Computed values

HSE06 run on cubic Au2GdIn (#225), (110) surface plane, slab thickness = 4.9 Å finished: DOS near E_F (about ±0.2 eV) = 0.433 states/eV per atom, maximum site-projected spin moment = 7.127 Bohr magnetons
HISS run on cubic NiPdSb (#216), (110) surface plane, slab thickness = 10.4 Å finished: DOS near E_F (about ±0.2 eV) = 0.415 states/eV per atom
vdW-DF-cx run on monoclinic Ge2La3Pt4 (#12) finished: DOS near E_F (about ±0.2 eV) = 0.657 states/eV per atom
r²SCAN run on CaCoH6Li, (110) surface slab, ~9 Å thick, outermost H replaced by Br finished: DOS near E_F (about ±0.2 eV) = 0.101 states/eV per atom
r²SCAN run on tetragonal Rh5ScTi4 (#123), (101) surface plane, slab thickness = 11.7 Å finished: DOS near E_F (about ±0.2 eV) = 0.742 states/eV per atom
r²SCAN run on orthorhombic AuPt3 (#47), (110) surface plane, slab thickness = 11.4 Å finished: DOS near E_F (about ±0.2 eV) = 1.482 states/eV per atom
PBEsol run on tetragonal BMn2 (#140), (100) surface plane, slab thickness = 10.0 Å (remark: doubtful) finished: DOS near E_F (about ±0.2 eV) = 0.837 states/eV per atom, spin polarisation in the vicinity of the Fermi level = -14.28 %, maximum site-projected spin moment = 2.673 Bohr magnetons
r2SCAN+rVV10 run on trigonal Cu2Ni (#164) finished: DOS near E_F (about ±0.2 eV) = 0.560 states/eV per atom, Fermi velocity averaged over the Fermi surface = 5.036 10⁵ m/s